Task: estimate the RPA@r2SCAN result for AlTe (space group P63/mmc).
Answer: heat of formation -0.3 eV atom⁻¹

Q: What does PBEsol give for tetragonal HgIn2Se4 (mercury indium selenide) (space group P-42m)?
A: The heat of formation is -0.4 eV atom⁻¹.

Q: What does LDA give for Si2TiS3Se3 (space group P3m1) (remark: doubtful: it includes the strain energy of another functional's geometry)?
A: The heat of formation is -0.8 eV atom⁻¹.

Task: estimate the WC result for rhombohedral NaAg2InCl6 (sodium silver indium chloride) (space group R3).
Answer: heat of formation -1.2 eV atom⁻¹

Task: estimate the PET-MAD-S 1.6 (machine-learned potential) result for orthorhombic Zn3Se2Te (space group Imm2).
Answer: heat of formation -0.8 eV atom⁻¹

Task: estimate the PBEsol result for rhombohedral CaIn2P2 (calcium indium phosphide) (space group R-3m).
Answer: heat of formation -0.6 eV atom⁻¹

Task: estimate the PBEsol+D3(BJ) result for trigonal BaInP (barium indium phosphide) (space group P3m1).
Answer: heat of formation -0.7 eV atom⁻¹

Q: What does PET-MAD-S 1.6+D3(BJ) (machine-learned potential) give for monoclinic SbSe2 (space group C2/m)?
A: The heat of formation is -0.2 eV atom⁻¹.